the aqueous cleavage of the Si-O bond of Si(OSiH3)2(CH3)-OSiH3 (a cluster model of a low-k organosilicate) by acid hydrolysis with H3O⁺, 3 further explicit waters, etchant at 1 mol/L, associative path; ωB97M-V/C-PCM//B3LYP-D4 (remark: this method missed its lab check; probably too high, as the hydronium must stay beside the bond); ΔG(separated reactants → reactant complex) at 25 °C: 48.9 kJ/mol; ΔG at 25 °C from the separated reactants to the first transition state (Si–O bond formation with hydrogen transfer): 99.9 kJ/mol; Gibbs free energy of the intermediate (adduct) relative to the separated reactants at 25 °C: 86.1 kJ/mol; Gibbs energy at 25 °C of the second transition state, where the silicon–oxygen bond breaks, referenced to infinitely separated reactants: 90.1 kJ/mol; ΔG of the product complex vs. separated reactants (25 °C): 65.3 kJ/mol
amorphous SiO2 with 4.1×10¹⁴ OH/cm², reaction O-H* + MoO2Cl2 → O-MoO2Cl* + HCl at a full inhibitor layer of trimethoxy(propyl)silane (bound by Si(nPr)(OMe)3 + H* → SiC5H13O2* + CH4O; 2.8 per nm²), 1.45 nm² supercell, gas pressure 10 Pa; transition-state theory on optB88-vdW//r2SCAN+rVV10 (remark: not checked against measurements; one patch of a glass that a learned potential made; the slab has a lower form; with estimated vibrations); activation energy for reaction out of the adsorbed state from the Arrhenius equation at 400 °C: 1.34 eV; log10[k(400 °C)/s⁻¹] for the adsorbed precursor state reacting: 1.4; base-10 logarithm of the reverse rate coefficient in s⁻¹ at 400 °C: 12.5; log10 of the reaction probability at 400 °C: -12.4
film of Hf0.5Zr0.5O2 on SiO2-covered Si(001), Si atom (bonded to 1 O at 1.64 Å and 3 Si at 2.33 to 2.44 Å; 0.6 Å into the Si from the Si/SiO2 interface at the channel's lower face) in a stack; r2SCAN ΔSCF on HSE06 geometries (remark: atoms' shifts narrowly missed their lab check; one small model of the interface; the frozen core made Si's shifts 12% too large in test molecules); core-level shift (CLS) of Si 2p from its mean binding energy at interior sites of the silicon layer: 0.99 eV
CH2CCH_ad → CH2C_ad + CH_ad step on the RhAl(110) slab; non-spin-polarized r2SCAN+rVV10//rev-vdW-DF2 (remark: the same calculation in rev-vdW-DF2 missed its lab check; these minima needn't be the lowest); Ea,fwd (from the adjacent pre-TS minimum): 1.135 eV; reverse barrier height measured from the first local minimum past the saddle point: 0.347 eV
amorphous SiO2 containing one OH for every six silicon atoms (simulated as Si36O75H6), one Ne atom, most favorable site in one cell, center to nearest glass atom 3.01 Å before insertion, shortest contact after insertion 3.01 Å for Ne–H, no thermal motion; r2SCAN+rVV10 (remark: the glass is a bond-switching model); net charge on the Ne atom by Bader partitioning: -0.01 e; maximum displacement magnitude among the glass matrix atoms: 0.01 Å; deformation energy of the glass: 0.00 eV
intermediate of the gas-phase silylation Ir(EtCp)(cod) + SiH4 → Ir(SiH3)(cod) + EtCpH, singlet, whose only reacting bonds are the old Ir-C and the new Ir-Si; EtCpH: 1-ethylcyclopentadiene, cod: 1,5-cyclooctadiene; r2SCAN-D4//ωB97X-D3(BJ) (remark: not checked against measurements); ΔH(298 K) relative to separated reactants: 22.4 kJ/mol
pristine Cu2O(111), ordered monolayer of the alcohol C4H10O (R-OH → RO* + H*, R = butyl, H* on a surface anion), Γ = 3.23 molecules nm⁻², 1/cell; rev-vdW-DF2 (remark: this kind of calculation missed its lab check; a non-stoichiometric surface may be more stable; protons moved, so the layer isn't quite the equation's product; includes a rearrangement of the surface); SAM thickness (uncoated surface's top atom to molecules' top atom, H atoms excluded): 3.8 Å
amorphous InGaZnO4 with a low mass density of 4.75 g cm⁻³, In atom (bonded to 5 O at 2.07 to 2.45 Å), quenched structure 6, no defects; r2SCAN with semicore states (remark: such values missed their lab check, which had only other elements; a learned potential made the glass); ¹¹⁵In NMR quadrupolar coupling parameter C_Q: 379 MHz
Nb2Se in C2/m, #12, r2SCAN-optimized geometry with lattice parameters b < c < a; r2SCAN + Boltzmann transport with a constant mean free path (remark: this method missed its lab check); effective carrier density derived from the magnitude of the averaged Hall coefficient at 295 K: 0.995 ×10²² cm⁻³; μ_Hall/ℓ (T = 295 K, MFP ℓ in nm): 2.45 cm2/V·s
amorphous Si3N4 with 4.3×10¹⁴ cm⁻² NH2 and 4.3×10¹⁴ cm⁻² NH, isopropanol adsorbed, supercell area of 1.16 nm²; HSE06-D3(BJ)//r2SCAN+rVV10 (remark: not checked against measurements; one patch of a glass that a learned potential made; the slab has a lower form); molecular ΔE_ads (negative for binding): -0.92 eV
hexagonal GaN, interstitial H atom (H_i), ground-state structure at each charge state q; HSE06 (remark: not checked against measurements); transition level ε(1+/1−) measured from the VBM: 2.83 eV; pressure coefficient of ε(+1/-1) − EV: -10 meV/GPa; pressure coefficient of the (+1/-1) transition level relative to the conduction band, as depth below the CBM: 48 meV/GPa
monoclinic HfO2, interstitial Br diffusion, path: the lowest for long-range travel within one plane, charge +1; HSE06 (remark: a rival form or path lies close; not checked against measurements); pressure derivative of the migration barrier, dE_m/dP: 5.4 Å^3; biaxial strain sensitivity of the activation energy for migration, (001) plane, tension positive: -211 meV/%; strain derivative of the migration barrier for uniaxial stress along [100] (tensile strain positive): -11 meV/%
gas-phase ion-pair formation e⁻ + GeMeF → GeF⁺ + CH3⁻ + e⁻; ωB97M-V//ωB97X-D3(BJ) (remark: not checked against measurements); Eth (thermochemical, 0 K): 10.16 eV
4H-SiC(0001) with bilayer-height steps and H termination away from the reaction site, reaction PH3(g) → PH2* + H* (dissociative adsorption) at two neighbouring atoms of a step's edge (bare C and bare C), surface supercell of 2.62 nm²; r2SCAN+rVV10; product-state bond length of the newly formed P–C bond: 1.90 Å; product-state bond length of the newly formed H–C bond: 1.10 Å
polar orthorhombic (Pca21) Hf0.5Zr0.5O2, (111) film at 0% biaxial strain, one quasi-random Hf16Zr16O64 cell, uniform polarization reversal with oxygen crossing the cation planes, through Pbcm; r2SCAN+rVV10; transition-state cell volume normalised by the number of cation sites: 32.88 Å^3; computed electronic band gap (at the transition state): 4.67 eV
adlayer of ScCp on Sc/Si-terminated ScSi(010) (axes c < a < b), A = 1.16 nm²; optB88-vdW//rev-vdW-DF2 (remark: not checked against measurements; at best metastable in rev-vdW-DF2); adsorbate formation energy averaged over the layer, 5.2 nm⁻², with chemical potentials set by Sc(s), CH4(g) and H2(g): 4.11 eV
polar o-HfO2 with 6.25% of the cations replaced by Cr and 1.56% of the O sites left vacant as compensation, σ = 0, single SQS configuration, Hf30Cr2O63; r2SCAN+rVV10; V per cation: 32.90 Å^3; mean polar displacement of the anions from their fluorite sites: 0.265 Å; net spin moment per supercell from a spin-parallel start: 6 μB
one added water molecule (whole or as two hydroxyls) in amorphous In-Ga oxide (In:Ga = 1:2), charge 0, as two hydroxyls, with O bonded to Ga at 1.85 Å, Ga at 2.02 Å, and O bonded to Ga at 1.84 Å, Ga at 1.87 Å; r²SCAN (remark: a learned potential made the glass); ω_max of the defect (harmonic, host fixed): 3238 cm^-1; average Bader charge of those O atoms: -1.31 e
gaseous Pt(PMe3)4; PBE0-D3(BJ); d_Pt-P (central atom-ligand bond): 2.271 Å; intrinsic atomic orbital (IAO) charge of the central Pt atom: 0.10 e; net atomic charge of the central platinum atom by Bader partitioning: -0.64 e
[Co(OH)4]²⁻(aq), tetrahedral, quartet; B3LYP-D4/C-PCM with 12 explicit outer waters; average Co–OH bond length: 1.996 Å; mean count of donated hydrogen bonds to outer-sphere water: 3.3; average number of HBs accepted from the outer solvating waters: 8
bare θ-TaN(0001), ending in Ta, surface N atom (bonded to 6 Ta; 1.5 Å below the surface's top heavy atom; one of 12 alike); r2SCAN+rVV10; N-Ta bond length (min): 2.20 Å; longest N–Ta bond length: 2.24 Å
YPd2In in Fm-3m, r2SCAN structure; r2SCAN + Boltzmann transport with a constant mean free path (remark: this method missed its lab check; the lattice has imaginary phonons at 295 K in one or more functionals; the mean Hall coefficient's sign depends on the scattering that is assumed); weak-field ordinary Hall coefficient at 295 K: 0.930 ×10⁻¹⁰ m³/C
gaseous Mo(CH3O)Cl4; ωB97M-V//ωB97X-D3(BJ); spin multiplicity M of the ground electronic state: 2
gas-phase dissociative electron attachment e⁻ + BH2Ph → BHPh + H⁻; ωB97M-V//ωB97X-D3(BJ) (remark: not checked against measurements); Eth (thermochemical, 0 K): 3.80 eV
thermal IrSi ALD on IrSi(011) (Si termination, b < a < c) with IrCp(CO)2 precursor followed by SiH3Cl co-reactant, doses: 10 Pa for 2 s then 100 Pa for 10 s, with 5 s purges; a mean-field microkinetic model on r2SCAN+rVV10//rev-vdW-DF2 (worse than guessing on published processes) (remark: this model missed its lab check; growth from the precursor alone may be false; the precursor already loosens a ligand as it lands; the model has no sink for the precursor's carbon, so any that stays limits growth; some by-products' volatility is assumed; no growth of IrSi, with solid SiO2 favoured; that may be false, as this functional puts deposition too far uphill; not yet steady); net growth per cycle of iridium at a deposition temperature of 200 °C: 0.00 atoms/nm²; net growth per cycle of silicon at a deposition temperature of 200 °C: 0.00 atoms/nm²
single Mo impurity in OSG (SiCOH) with a CH3/Si ratio of 1, EF = (E_VBM + E_CBM)/2; DD-PBE0 on r2SCAN geometries (remark: not checked against measurements; the glass is a bond-switching model; a higher charge may be more stable); equilibrium charge state: 1 e
initially bare Pt(111), after adsorbing 11.2 Cl per nm², reaction Cl(g) → Cl(surface), 0.80 nm² cell; RPBE//r2SCAN+rVV10 (remark: r2SCAN+rVV10 missed its lab check; a rebuilt layer, which a real surface needn't reach; r2SCAN+rVV10's magnetism here may be an artefact); coverage-averaged reaction energy, 0 → this coverage: -1.97 eV
gas-phase dissociation SiH2(nPr)⁻ → SiH(nPr)⁻ + H; ωB97M-V//ωB97X-D3(BJ) (remark: not checked against measurements); energy change on dissociation at 0 K: 3.38 eV
aqueous complexation of [Ru(H2O)6]²⁺ by C2H7NO yielding [Ru(C2H7NO)(H2O)4]²⁺ + 2 H2O, ligand, in any protonation state: ethanolamine; r2SCAN-D4/SMD//B3LYP-D4 with no outer waters (remark: the same calculation in ωB97M-V/SMD missed its lab check; the method's mean absolute error on like measurements is 8.8 log units); log10 of the association constant at 25 °C: 13.3
gaseous trisilane (Si3H8), Si atom (bonded to 3 H and Si; one of 2 alike), isolated molecule; PBEsol ΔSCF on r2SCAN+rVV10 geometries; Si 2p3/2 binding energy (referenced to the vacuum level, calibrated to one measured line): 106.48 eV; EB(Si 2p3/2) − EB(Si 2p3/2 of Si bonded to 4 H in gas-phase SiH4): -0.62 eV
SrTiO3 perovskite, (111) film at -1% biaxial strain, space group P1, pseudocubic axes a ≤ b ≤ c, single domain at 0 K and fixed strain; GGA-PBEsol (remark: the same calculation in r2SCAN+rVV10 missed its lab check; a very soft mode makes the permittivity uncertain normal to the film; functionals disagree over twofold along one direction; functionals disagree on whether it's polar; the soft mode is very sensitive to the pseudopotentials; the cell is polar, so this may be a frozen ferroelectric's response; its symmetry isn't settled; omits the quantum motion that keeps real SrTiO3 non-polar); average total (electronic + ionic) dielectric constant: 660; static out-of-plane permittivity: 720; static dielectric tensor component εaa: 465; static dielectric constant along b: 510; static permittivity εc: 1010
zinc-blende InP, substitutional S impurity at the P site neighboring a substitutional C impurity at the P site (S_P–C_P), charge 0, Cs symmetry, local vibrational mode: the 2nd highest of 3; r²SCAN; fractional contribution of the defect's carbon atom to the kinetic energy of the mode: 0.95; fraction of the mode's kinetic energy on an In atom 2.23 Å from the defect's C (larger fraction of 2 such atoms): 0.02; fraction of the mode's kinetic energy on an In atom 2.23 Å from the defect's C (smaller fraction of 2 such atoms): 0.02; displacement angle θ relative to ⟨110⟩ (defect C): 1 degrees